[r²SCAN] RbScF2Cl2 (P4/mmm), neutral vacant Cl site, 24-atom cell: average nearest-neighbor outward relaxation at the defect site = -0.060 angstrom, greatest distance moved by any host atom = 0.096 angstrom
[r²SCAN] In7P2Sb5 (P1), neutral vacant In site (site 2 of 7), 28-atom cell: average nearest-neighbor outward relaxation at the defect site = -0.344 angstrom, greatest distance moved by any host atom = 0.503 angstrom
[r²SCAN] SnSi6C4Ge3 (Cm), neutral vacant Si site (site 3 of 6), 42-atom cell: average nearest-neighbor outward relaxation at the defect site = -0.377 angstrom, greatest distance moved by any host atom = 0.416 angstrom
[HSE] Ga2Al3N5 (I-4m2), neutral N vacancy (next to 4 Ga), 50-atom cell: average nearest-neighbor outward relaxation at the defect site = -0.070 angstrom, greatest distance moved by any host atom = 0.143 angstrom
[r²SCAN] SrIn5 (P6/mmm), neutral vacant Sr site, 36-atom cell: average nearest-neighbor outward relaxation at the defect site = -0.236 angstrom, greatest distance moved by any host atom = 0.735 angstrom
[r²SCAN] Ti2PtNiAl2 (P-6m2), neutral antisite Al on the Pt sublattice, 36-atom cell: average nearest-neighbor outward relaxation at the defect site = 0.019 angstrom, greatest distance moved by any host atom = 0.128 angstrom
[r²SCAN] Sr2PbSnO6 (P2_1/c), neutral vacant Sn site, 40-atom cell: average nearest-neighbor outward relaxation at the defect site = 0.057 angstrom, greatest distance moved by any host atom = 0.632 angstrom
[r²SCAN] HgGeTe (P3m1), neutral vacant Hg site, 27-atom cell: average nearest-neighbor outward relaxation at the defect site = 0.049 angstrom, greatest distance moved by any host atom = 0.096 angstrom